First-principles data

At the the study of adsorption in HSE06 (starting from r2SCAN's structures) level, the ZrHfN (10-11) surface in No. 156 (remark: on one of two sides that nearly tie) shows a ΔE_H* (HSE06) of -1.515 eV.